Computed values

compound & symmetry & case & theory & remark & result \\
\hline
amorphous In-Ga-Zn oxide (In:Ga:Zn = 2:2:1) & - & O atom (bonded to 4 In at 2.06 to 2.34 Å), defect-free, quenched sample 4 & HSE06 on r2SCAN geometries & such values missed their lab check; a learned potential made the glass & quadrupole coupling C_Q of ¹⁷O -2.39 MHz \\
monocation [VOF(H2O)4]⁺ in water solution & - & distorted octahedral, doublet & B3LYP-D4/C-PCM with no outer waters & - & highest harmonic wavenumber 3831 cm-1 \\
alpha-quartz SiO2 & - & O_i-C_Si associate, charge -1, spin 1/2, about C1 symmetry, nucleus: O with 1 C at 1.32 Å and 1 Si at 1.84 Å, part of the defect, 2.17 Å from the atom with the most spin & PBEsol on HSE06 geometries & this charge is never the stable one & isotropic ¹⁷O hyperfine coupling a -21.8 MHz; axial ¹⁷O hyperfine coupling b (A∥ = a + 2b) -35.9 MHz; quadrupole coupling eQVzz/h of ¹⁷O -8.98 MHz; net spin on the atom (in its Voronoi cell) 0.200 electrons \\
freestanding (101)-oriented tetragonal ZrO2 (P42/nmc) thin film with a thickness of 2 cation layers & - & indexed on a 3.6 × 3.6 × 5.2 Å cell, in-plane lattice relaxed, with areas as cut, bare & LDA on r2SCAN+rVV10 geometries & not checked against measurements; the film left that phase as it relaxed, and what it became depends on the search & excess energy per surface area (mean of both faces, relative to the crystal) 0.921 J/m²; energy relative to the bulk monoclinic (P21/c) phase 708.1 meV per cation; magnitude of the difference between its faces' vacuum levels 0.00 eV \\
the gas-phase dissociation GeCl2(OH)2⁺ → GeCl2(OH)⁺ + OH & - & - & ωB97M-V//ωB97X-D3(BJ) & not checked against measurements & dissociation energy at 0 K 1.30 eV \\
gaseous BrF4⁺ & - & singlet, cation of: bromine tetrafluoride & ωB97X-D3(BJ) & - & shortest Br-F distance (center to ligand) 1.662 Å; longest Br-F distance (center to ligand) 1.712 Å; smallest F-Br-F angle 87 degrees; largest F-Br-F angle 169 degrees \\
α-Al2O3(0001) with no adsorbates & - & reaction MoCl5 → MoCl4* + Cl* (dissociative adsorption), 1.37 nm² cell & r2SCAN+rVV10 & - & zero-point correction to the adsorption energy before reaction 0.01 eV \\
dissociation of adsorbed CH3NCH2 into adsorbed CH2NCH2 and H on Mo/Si-terminated tetragonal MoSi2(110) & - & - & r2SCAN+rVV10//rev-vdW-DF2 & not checked against measurements & reaction energy (each species adsorbed separately) 0.58 eV \\
Os & P63/mmc & free-standing 1.19 nm thick (10-10) film, 10 atomic layers, both faces Os-terminated and cut 0.79 Å above the next layer, 300 K, current along [1-210] & PBEsol on rescaled r2SCAN geometries & not checked against measurements; functionals differ widely on its moments & ballistic conductance per width 19.8 G₀/nm; ballistic conductance per cross-sectional area 1.30 ×10¹⁵ S/m²; ratio to the bulk's ballistic conductance per area 1.09; ratio to the bulk's conductivity (at the same constant relaxation time) 0.815 \\
bare W(110) & - & MoOCl4 adsorbed on a full inhibitor layer of butanethiol (bound by BuSH → C4H9* + S* + ½ H2; 2.7 per nm²), less one molecule per cell,, 1.48 nm² cell & transition-state theory on optB88-vdW//r2SCAN+rVV10 & not checked against measurements; with estimated vibrations & Arrhenius activation energy of molecular desorption (400 °C) 4.56 eV; log10 of the rate constant of molecular desorption in s⁻¹ (250 °C) -26.1; log10 of the rate constant of molecular desorption in s⁻¹ (400 °C) -16.2; log10 of the rate constant of molecular desorption in s⁻¹ (550 °C) -10.0 \\
gaseous ZrCpF⁺ & - & doublet, cation of: (cyclopentadienyl)fluorozirconium & ωB97X-D3(BJ) & - & zero-point energy 2.339 eV \\
free pair of neutral oxygen and thallium atoms & - & lowest electronic state found, head-on collision, by centre-of-mass energy & scalar-relativistic Hartree-Fock & not checked against measurements; lacks spin-orbit coupling, which matters here & distance of closest approach (at 1 eV) 1.670 Å; distance of closest approach (at 3 eV) 1.589 Å; distance of closest approach (at 10 eV) 1.402 Å; distance of closest approach (at 30 eV) 1.198 Å; distance of closest approach (at 100 eV) 0.945 Å; distance of closest approach (at 300 eV) 0.718 Å \\
3C-SiC:As (F-43m, [As] = 3.0×10²¹ cm⁻³, 6.25% of Si sites) & - & periodic array of neutral dopants, at the undoped r2SCAN lattice, no spin-orbit coupling & r2SCAN meta-GGA & not checked against measurements & shift of the valence band edge on doping (aligned at the host's cores) -0.104 eV; spectral weight kept by the valence band edge 99 %; share of the valence band edge on As 1.2 %; shift of the conduction band edge on doping (aligned at the host's cores) -0.102 eV; spectral weight kept by the conduction band edge 99 %; share of the conduction band edge on As 6.7 % \\
H_i in a supercell of a-SiO2 between TiN(001) electrode slabs with an added 1.7 O per nm² & - & 2.0 Å from the electrode's outer plane at interface 1, 8.6×10¹³ per cm² & LAK & one site in one model; only its sign was checked against measurements & shift of the electron barrier (positive if the effective work function rises) 0.26 eV \\
gas-phase reaction PbH3 → PbH2 + H & - & - & a collision-limit estimate on CCSD(T)//PBE0-D3(BJ) & not checked against measurements & log10 of an upper bound on the high-pressure rate constant in s⁻¹ (200 °C) 1.5; log10 of an upper bound on the high-pressure rate constant in s⁻¹ (300 °C) 4.1; log10 of an upper bound on the high-pressure rate constant in s⁻¹ (400 °C) 5.8 \\
polar Pca2₁ phase of HfO2 with 6.25 cat.% In and compensating vacancies on 1.56% of O sites & - & stress-free, one quasi-random Hf30In2O63 cell & DFT (PBEsol) & not checked against measurements & lattice constant a 5.231 Å; lattice constant b 5.028 Å; lattice constant c 5.061 Å \\